formula & symmetry & case & functional & remark & result \\
\hline
ScGaAlN3 & P3m1 & +3.6% shear strain between [0001] and [11-20] & PBEsol & - & average nearest-neighbor distance 2.077 Å; shortest Sc–X distance (X in the first shell) 2.159 Å; maximum distance from Sc to its first-shell neighbors 2.207 Å \\
Na2ZnSiSe4 & I-4 & at 2 GPa & HSE06 & - & volume 24.2 A^3/atom \\
ordered MgSiSb$_{0.5}$P$_{0.5}$As & C2, monoclinic & - & PET-OMAD-S (machine-learned potential) & without LO-TO splitting & highest-frequency Γ mode without LO–TO splitting 451 cm⁻¹ \\
CuAlTe$_2$ & Pmn2$_1$, orthorhombic & - & PBEsol & - & shear modulus (VRH average) 23.18 GPa; isotropic Young's modulus in the Voigt–Reuss–Hill (VRH) scheme 60.94 GPa; ν$_H$ 0.314; v$_L$ (polycrystal) 4.017 km/s; polycrystalline shear wave velocity 2.091 km/s \\
Mn$_5$Co$_6$Ge & Immm, orthorhombic & uniaxial [001] strain of -2% & PBEsol & - & unit-cell edge length a 3.978 Å; b 5.702 Å; cell parameter along the c axis 11.71 Å; mass density 8.760 g/cm³; average nearest-neighbor distance 2.409 Å; shortest Co–X distance (X in the first shell) 2.405 Å \\
K$_2$HgSnSe$_4$ & I-42m, tetragonal & - & r²SCAN & - & incompressibility 23 GPa \\
AuGa$_2$ & Pbca, orthorhombic & fixed AuSn$_2$ cell & r²SCAN & - & electronic DOS in a window of about ±0.4 eV centered on the Fermi energy 0.471 states/eV per atom \\
LiAg2PCl6 & R3 & -3% biaxial strain in the (0001) plane & HSE06+D3 & - & volume 32.4 A^3/atom \\
Hf$_5$Au & C2/m, monoclinic & - & HSE06 & - & theoretical energy gap 0.00 eV \\
C$_{10}$H$_{16}$N$_2$O$_2$ & P-1, triclinic & 1 GPa & evGW@r2SCAN & - & theoretical smallest direct gap 5.954 eV \\
LuHBrI & P3m1, trigonal & - & r2SCAN+rVV10 & - & theoretical energy gap 3.47 eV \\
Ba2Ti2O5 & Pmmm & - & PBEsol & doubtful & spin polarisation near the Fermi level 16.96 % \\
Pb$_3$SnHgS$_5$ & R3m, rhombohedral & - & HSE06 & - & volume 24.9 A^3/atom \\
D023 MnPd$_3$ & - & +2% (100) biaxial strain & CHGNet 0.3.0 (machine-learned potential) & - & E(ε) − E(0) 1.729 meV atom⁻¹; mean in-plane normal stress in the tension-positive convention 0.749 GPa \\
CrFeRhGe & F-43m, cubic & - & MACE-MPA-0 (machine-learned potential) & - & formation energy -0.10 eV/atom \\
GdY$_2$Ag$_3$In$_3$ & Amm2, orthorhombic & -0.5% (001) biaxial strain & r²SCAN & - & net magnetization 0.81 μB per atom \\